- Au diffusion in bulk Rh: RPBE (remark: the same calculation in r2SCAN missed its lab check) migration energy of the Au–vacancy pair on Rh sites 1.74 eV